La2MoN4 (space group P2_1/c); r²SCAN + SOC; SOC-corrected r2SCAN band gap: 2.18 eV
CaAl2Si3O10·3H2O (space group Cc); r²SCAN + SOC; SOC-corrected r2SCAN band gap: 5.77 eV
PbCd(CO3)2 (space group R-3); r²SCAN + SOC; SOC-corrected r2SCAN band gap: 3.76 eV
Na2Ca3I8 (space group C2/m); r²SCAN + SOC; SOC-corrected r2SCAN band gap: 3.98 eV
CaAsSe3 (space group P1); r²SCAN + SOC; SOC-corrected r2SCAN band gap: 1.23 eV
TlSc(BO3)2 (space group R-3); r²SCAN + SOC; SOC-corrected r2SCAN band gap: 2.91 eV
Cd2ScPaO6 (space group R3); r²SCAN + SOC; SOC-corrected r2SCAN band gap: 3.05 eV
NaZn2GaSe4 (space group I-42m); r²SCAN + SOC; SOC-corrected r2SCAN band gap: 1.82 eV
CsCd(SCN)3 (space group P2_1/c); r²SCAN + SOC; SOC-corrected r2SCAN band gap: 3.51 eV
AgMoO2(AsO4) (space group P2_12_12_1); r²SCAN + SOC; SOC-corrected r2SCAN band gap: 2.05 eV
AgAuSe (space group Cmcm); r²SCAN + SOC; SOC-corrected r2SCAN band gap: 0.62 eV
Sc2OCl3 (space group C2/m); r²SCAN + SOC; SOC-corrected r2SCAN band gap: 1.01 eV
Sr2PdO3 (space group Immm); r²SCAN + SOC; SOC-corrected r2SCAN band gap: 0.57 eV
MgCdTe2 (space group I-42d); r²SCAN + SOC; SOC-corrected r2SCAN band gap: 1.91 eV
K2MgHgF6 (space group Fm-3m); r²SCAN + SOC; SOC-corrected r2SCAN band gap: 3.66 eV
benitoite-type BaSi4O9; r²SCAN + SOC; SOC-corrected r2SCAN band gap: 5.05 eV